Simulation summary

According to r2SCAN+rVV10, K₆MnSb₅S₁₂ [C2] has a G of 9 GPa and an E of 23 GPa.

According to r2SCAN meta-GGA, τ-Ni₂₁Sn₂B₆ has a G of 86 GPa and an E of 231 GPa.

According to r2SCAN meta-GGA, KHf₄Zr₂N₇ [R3̄m] has a G of 114 GPa and an E of 287 GPa.

According to r2SCAN+rVV10, CaBiGe(OH)Se₃ [C2/m] has a G of 22 GPa and an E of 56 GPa.

According to r2SCAN meta-GGA, Li2Sr2IF5 [P4/nmm] has a G of 19 GPa and an E of 46 GPa.

According to r2SCAN+U, VBO₄ [I4̄] has a G of 25 GPa and an E of 53 GPa.

At the r2SCAN meta-GGA level, HfOsIrAl [F4̄3m] shows a G of 136 GPa and an E of 345 GPa.

According to r2SCAN+rVV10, PbSn9O20 [P2/c] has a G of 85 GPa and an E of 223 GPa.

According to r2SCAN+U, Ni₇Al₂O₁₀ [Pmma] has a G of 109 GPa and an E of 279 GPa.

According to r2SCAN meta-GGA, Tm₅GaTe₄ [C2/m] has a G of 38 GPa and an E of 95 GPa.

At the r2SCAN+rVV10 level, brizziite (NaSbO₃) shows a G of 44 GPa and an E of 113 GPa.

According to DFT (PBEsol), Sr₄Ga₆O₁₃ [I4̄3m] has a G of 21 GPa and an E of 58 GPa.